Computed values

| crystal | space group | theory | v_L (polycrystal) [km/s] | shear sound speed (polycrystalline) [km/s] | Debye temperature Θ_D from the average sound velocity [K] |
|---|---|---|---|---|---|
| InGa2Al3P2N4 | Cm | PET-MAD-S 1.6 (machine-learned potential) | 7.226 | 4.029 | 549.5 |
| NaCl-type tin monophosphide | - | PET-OMAD-S (machine-learned potential) | 4.781 | 2.701 | 324.6 |